First-principles data

monoclinic ScAuI4 (space group C2/m) | PBE0 | calculated band gap: 1.89 eV
ScInN2 (space group C2/m), +2.4% uniaxial strain along [001] | PBE | calculated band gap: 1.30 eV
orthorhombic Ga4O4TeSe (space group Cmmm) | PBE | calculated band gap: 0.00 eV
trigonal Sn2S3Se (space group P3m1), -3% (11-20) biaxial strain | PBE0@PBE | calculated band gap: 1.53 eV
trigonal Zn3MgSe4 (space group P3m1), +3% (0001) biaxial strain | LDA | calculated band gap: 1.17 eV
cubic TaZnSbO6 (space group F-43m) | r2SCAN | calculated band gap: 0.00 eV
NiAs-type CrTe (space group P6_3/mmc), moments aligned ferromagnetically | PW91 | calculated band gap: 0.00 eV; vs expt.: CrTe (B8_1 (NiAs type), P63/mmc): band gap = 0 eV (metallic, no gap)
Y3Ru (space group Pnma), -2% biaxial strain in the (001) plane | PBEsol | calculated band gap: 0.00 eV